Simulation summary

Calculations on H interstitial (H_i) near the interface, o-HfO2(100) on a-SiO2 (6.1 Å into orthorhombic HfO2 from interface 2, bonded to 1 O in charge state +1 and to 2 Hf in charge state -1) with r2SCAN (remark: one site in one model; its depth differs with its charge; the same calculation in HSE06 missed its lab check) yield a thermodynamic transition level (+1/-1) with respect to the valence band maximum of orthorhombic HfO2 of 3.16 eV.